Computed values

triclinic Mn2FeGaO6 (P1, No. 1), at a temperature of 600 K; r²SCAN+U; median free path (heat carriers) 12 nm; median speed (heat carriers) 3.7 km/s; median lifetime (heat carriers) 2.7 ps